[rev-vdW-DF2 on r2SCAN+rVV10 geometries] individual Ag atom on a free-standing 1H-MoS₂ membrane with a defect cut from its upper face by removing one Mo and three S atoms bonded to it (remark: the same calculation in r2SCAN+rVV10 missed its lab check): E_ads at the most favorable site, referenced to the isolated atom, positive for binding = 2.25 eV, transition-state energy relative to the isolated atom, for passage through the sheet = -1.88 eV, energy of the lowest-energy site referenced to the adatom on the pristine sheet = -1.54 eV, energy at the top of the pass-through path measured from the adatom state on the pristine monolayer = -1.17 eV